With hybrid DFT (HSE06), we obtain for Ca3Cu4Ga4 (100) (No. 217) (11.2 Å thick film) a N(E) within ~0.2 eV of EF of 0.507 states/eV per atom.